triclinic LiB5CH5 in P-1, #2, window: 700 1400 | r2SCAN | strongest Raman line between 700 and 1400 cm⁻¹: 782 cm⁻¹ | scattering efficiency of the strongest Raman line between 700 and 1400 cm⁻¹: 81.8 10⁻⁹ per cm and steradian | scattering efficiency of all the Raman lines between 700 and 1400 cm⁻¹, longitudinal ones aside: 236.4 10⁻⁹ per cm and steradian | share of the strongest Raman line between 700 and 1400 cm⁻¹ in the spectrum's area: 11 % | highest vibration at Γ, without the longitudinal shift: 2661 cm⁻¹
RuBe3 in Pm-3m | PBE | formation energy: -0.27 eV per atom